DFT results

The etch step *Hf + *OH + HF(g) → *Hf-F + H2O(g) (HF turning OH into H2O) on amorphous HfO₂ with an OH coverage of 6.7 nm⁻² (1.19 nm² surface cell) was studied in HSE06-D3(BJ)//r²SCAN+rVV10 (remark: not checked against measurements; one patch of a glass that a learned potential made; other bonds change too), where its ΔE_rxn (separated reactants → separated products) equals -0.55 eV and its ΔE_rxn (separated reactants → adsorbed products, before desorption) equals -1.40 eV.

SiH3(NSi2H6) adsorbed on H-passivated Si(100)-2×1 with each dimer atom bonded to one H (cell footprint 1.18 nm², gas pressure set to 10 Pa) was studied in transition-state theory on rev-vdW-DF2//r²SCAN+rVV10 (remark: not checked against measurements), where its log10(θ) at adsorption-desorption equilibrium for the intact molecule, 250 °C, reactions ignored equals -9.4.

*CH₃NC + *O → *CH₂NC + *OH on Mo(111) was studied in RPBE//rev-vdW-DF2, where its Ea relative to separately adsorbed reactants equals 1.34 eV.

Within transition-state theory on rev-vdW-DF2//r²SCAN+rVV10, the reaction [C5H7O2]* + Mo(PhEt)2 → [C5H7O2]Mo(PhEt)* + PhEt (Mo(PhEt)2 = bis(ethylbenzene)molybdenum) at a full inhibitor layer of acetylacetone (enol) (bound by Hacac → C5H7O2* + ½ H2; 2.7 per nm²) on clean W(110) (cell footprint 1.48 nm², gas pressure set to 10 Pa) (remark: not checked against measurements; from a constrained structure, not a true saddle; the constraint may raise the top; with estimated vibrations) is found to have a log10 of the net turnover frequency in s⁻¹ at 150 °C, neglecting competing reactions of -36.6, a log10 of the net turnover frequency in s⁻¹ at 250 °C, neglecting competing reactions of -30.2 and a log10 of the net turnover frequency in s⁻¹ at 350 °C, neglecting competing reactions of -25.8.

the aqueous conversion of [Bi(NH3)2(OH)(H2O)3]²⁺ (roughly octahedral, singlet) to [Bi(NH3)2(OH)(H2O)]²⁺ (seesaw, singlet) (water gained or lost referenced to the liquid) was studied in r²SCAN-D4/SMD//B3LYP-D4 with no outer waters (remark: not checked against measurements), where its standard Gibbs energy change (ΔG°, 25 °C) equals 4.2 kJ mol⁻¹.

A surface Ru atom (bonded to 3 H and 9 Ru, and to O of the adsorbate; 0.1 Å above the adsorbate-free surface's top heavy atom; one of 2 alike) beside intact adsorbed RuO4 on 1 ML H(fcc)/Ru(0001) (surface coverage 0.99 nm⁻²) was studied in r²SCAN+rVV10 (remark: at best metastable, as a reacted form is lower), where its shortest Ru-H bond distance equals 1.80 Å, its length of the longest ruthenium–hydrogen bond equals 2.01 Å, its length of the shortest ruthenium–ruthenium bond equals 2.66 Å, its max. Ru-Ru bond distance equals 2.78 Å and its bond length between surface Ru and adsorbate O equals 2.18 Å.

The recoil ejection of O from the surface of bare m-ZrO₂(1̄11) surface (outermost O atom with 2 O-Zr bonds to the surface, recoil along the outward surface normal, 1.33 nm² cell, 0 K) was studied in PBEsol on r²SCAN geometries (remark: not checked against measurements), where its energy required to fully detach neutral O without re-optimisation of any atomic positions equals 9.85 eV.

Within rev-vdW-DF2//r²SCAN+rVV10, aluminum (111) surface, bare before adsorption, with 14.5 × 10¹⁴ Br atoms/cm² adsorbed (0.83 nm² surface cell) (remark: a rebuilt layer, which a real surface needn't reach; r2SCAN+rVV10 missed its lab check on level shifts) is found to have a Φ of 5.98 eV and a shift in work function (ΔΦ) caused by the surface modification of 1.74 eV.

Within PBEsol + Boltzmann transport with a constant mean free path, the yttrium nickel arsenide YNi₄As₂ (space group P4₂/mnm, #136) (r2SCAN-optimized geometry) (remark: the same calculation in r2SCAN missed its lab check; a component's sign depends on the scattering that is assumed) is found to have an ordinary low-field Hall coefficient RH for B ∥ a at 295 K (negative for electrons) of -0.310 ×10⁻¹⁰ m³/C, a weak-field ordinary Hall constant at 295 K for a c-axis field (positive if hole-like) of 3.94 ×10⁻¹⁰ m³/C and a direction-averaged ordinary low-field Hall coefficient RH at 295 K (negative for electrons) of 1.11 ×10⁻¹⁰ m³/C.

A freestanding 0.46-nm-thick (111)-oriented thin film of intermetallic Mo₃Al (space group Pm3̄n, #223) (thickness 7 atomic layers, two Al-terminated surfaces, T = 300 K, I ∥ [12̄1]) was studied in PBEsol + non-self-consistent spin-orbit coupling on rescaled r²SCAN geometries (remark: not checked against measurements), where its Sharvin conductance per unit width equals 2.57 G₀/nm, its Sharvin conductance per unit area equals 0.431 ×10¹⁵ S/m², its ballistic conductance per unit area normalised by its bulk value equals 0.856 and its conductivity relative to bulk at the same constant relaxation time equals 0.319.

the reaction Ir(cyclo[CCHCHCHCH])(C2H4)2* → Ir(C2H4)2* + cyclo[CCHCHCHCH]* on Ir(211) was studied in r²SCAN+rVV10//rev-vdW-DF2 (remark: this method puts whole depositions too far uphill), where its reaction energy with each species adsorbed separately equals -0.10 eV.

the decomposition of adsorbed SiH₂Cl₂ to adsorbed SiHCl₂ and adsorbed H on silicon-terminated HfSi(210) (indexed with b < c < a) was studied in optB88-vdW//rev-vdW-DF2 (remark: not checked against measurements), where its reaction energy with each species adsorbed separately equals -0.20 eV.

Within ωB97X-D3(BJ), gaseous TaCl4(OtBu) (name: (tert-butoxo)tetrachlorotantalum) is found to have a smallest tantalum–chlorine internuclear separation (central atom to ligand) of 2.304 Å, a longest Ta–Cl distance from the central atom to a ligand of 2.345 Å, a Ta–O interatomic distance of 1.797 Å, a minimum Cl-Ta-Cl angle of 87 degrees, a largest chlorine–tantalum–chlorine bond angle of 170 degrees and a smallest Cl–Ta–O bond angle of 94 degrees.

Within optB88-vdW//rev-vdW-DF2, Cu(111) with adsorbed CuCl (remark: the same calculation in rev-vdW-DF2 missed its lab check) is found to have an adsorption energy, with more negative values meaning stronger binding of -2.46 eV and an E_form (ref. Cu(s), HCl(g), H₂(g)) of -0.44 eV.

A tungsten substitutional on hafnium in ordered Hf₀.₅Zr₀.₅O₂ (space group Cmmm, #65) (chemical potentials referenced to the elemental phases) was studied in r²SCAN with HSE06 band edges (remark: not checked against measurements), where its formation energy (EF = Eg/2) equals 4.58 eV and its defect charge state q (EF at midgap) equals 2 e.

Within PBE0-D3(BJ), the gas-phase reaction GaMe2(OH) → GaMe(OH) + Me is found to have an interatomic distance from gallium to the carbon atom of the leaving ligand in the reactant of 1.954 Å, a sum of Wiberg-Mayer bond orders to the leaving ligand of 0.86, a relaxed force constant of the breaking bond of 234 N/m, a q_Bader(leaving ligand) in the reactant of -0.41 e and a vertical electronic dissociation energy (unrelaxed fragments) of 352 kJ mol⁻¹.